sodium oxide NaO in Immm, orthorhombic, (010) slab, 19.4 Å thick layer by HISS -> computed smallest direct gap 3.849 eV
BiAsTe3 in P2_1/m, monoclinic by PBEsol+D3(BJ) -> computed smallest direct gap 0.649 eV
PtSe2 in R-3m, sheet, 3 layers by HSEsol -> computed smallest direct gap 1.618 eV
yttrium gallium iodide YGaI4 in C2/m, monoclinic by HISS -> computed smallest direct gap 2.123 eV, hole mass (harmonic mean over directions) 0.502 m_e
BaO in P63/mmc, (10-10) surface, 11.7 Å film by HSEsol -> computed smallest direct gap 2.811 eV; vs experiment: bulk BaO (NaCl type, Fm-3m): smallest direct gap = 3.98 eV (single crystal, 2 K, direct gap at X point)
gold gallium telluride AuGaTe3 in P-1, triclinic, (010) slab, 6.4 Å thick layer by HISS -> computed smallest direct gap 1.039 eV
LiCdBO3 in P-1, triclinic by HISS+SOC -> computed smallest direct gap 5.196 eV
In3Ga3S2Te4 in Cm, monoclinic, isolated sheet, 3 layers thick by HSE06+D3 -> computed smallest direct gap 1.744 eV
mercury tin selenide HgSnSe in P3m1, trigonal, (11-20) slab, 10.3 Å thick layer by hybrid DFT (HSE06) -> computed smallest direct gap 1.372 eV
calcium indium bromide CaInBr3, (010)-oriented film, ~14 Å thick by hybrid DFT (HSE06) -> computed smallest direct gap 3.790 eV
aluminum indium selenide AlIn2Se3 in P1, triclinic, isolated sheet, 1 monolayer by GW (G0W0@r2SCAN) -> computed smallest direct gap 3.826 eV
(110) chalcopyrite BeGeAs2 surface, 15.3 Å thick layer by DFT-LDA -> computed smallest direct gap 0.835 eV
Sc4TiO4Se4 in C2/m, (110) surface, 10.1 Å film by DFT (PBEsol) -> computed smallest direct gap 0.457 eV
cesium sodium telluride Cs3NaTe4 in Immm, orthorhombic, (010) slab, 12.9 Å thick layer by hybrid DFT (HSE06) -> computed smallest direct gap 0.767 eV
Ga3BN3P in P3m1, (11-20) surface, 7.9 Å film by HISS -> computed smallest direct gap 2.373 eV
BeZnTe2 in Pna21, (010) surface, 12.4 Å film by hybrid DFT (HSE06) -> computed smallest direct gap 3.164 eV
Cs2PtHgBr6 in I4/mmm, (100) surface, 15.6 Å film by HSE12 -> computed smallest direct gap 2.406 eV
strontium hafnium tin oxide Sr2HfSnO6 in I4/m, tetragonal, (100) slab, 8.5 Å thick layer by DFT-LDA -> computed smallest direct gap 2.435 eV
Cs2N3Br in P4/mbm, (100) surface, 6.3 Å film by hybrid DFT (HSE06) -> computed smallest direct gap 4.796 eV
sodium palladium chloride Na2PdCl6 in R-3, rhombohedral, isolated sheet, 1 monolayer by DFT (PBEsol) -> computed smallest direct gap 1.943 eV
Rb2MgHF3, (100)-oriented film, film thickness ca. 10 Å, Miller indices {100} in the underlying tetragonal lattice, K substitution at the outermost Rb positions by hybrid DFT (HSE06) -> computed smallest direct gap 5.034 eV
(100) intermetallic YRhAu2 surface in I-4m2, tetragonal, 8.3 Å thick layer by hybrid DFT (HSE06) (remark: doubtful: the gap is so narrow that the bands may be crossed or inverted) -> computed smallest direct gap 0.059 eV
(100) SrLa2S2F4 surface in I4/mmm, tetragonal, 8.0 Å thick layer by HISS -> computed smallest direct gap 4.049 eV
hafnium titanium tin sulfide HfTiSnS6 in Cm, monoclinic by rVV10 -> computed smallest direct gap 0.657 eV
magnesium mercury zinc sulfide MgHgZnS3 in Imm2, orthorhombic, (010) slab, 6.0 Å thick layer by hybrid DFT (HSE06) -> computed smallest direct gap 2.606 eV
(010) In2Ga3As3Sb2 surface in Cm, monoclinic, 8.5 Å thick layer by vdW-DF2 -> computed smallest direct gap 0.725 eV
(11-20) Ca2NH surface in R-3m, rhombohedral, 7.1 Å thick layer by r2SCAN+rVV10 -> computed smallest direct gap 1.514 eV
Bi3SbGa2Te9 in Cm, monoclinic, isolated sheet, 1 monolayer by hybrid DFT (HSE06) -> computed smallest direct gap 1.046 eV
Hf2S3Te in C2/m, sheet, 4 layers by HSE06+D3 -> computed smallest direct gap 0.696 eV
(010) Ba2HgO2Br2 surface in C2/m, monoclinic, 6.4 Å thick layer by HISS+SOC -> computed smallest direct gap 4.607 eV
radium cadmium phosphide RaCd2P2 in P-3m1, trigonal, (11-20) slab, 8.8 Å thick layer by N12-SX -> computed smallest direct gap 1.314 eV
Ba4CaTe5, (11-20) film, about 10 Å thick ({110} on the underlying cubic axes), with Pb for the outermost Ba by HISS -> computed smallest direct gap 1.587 eV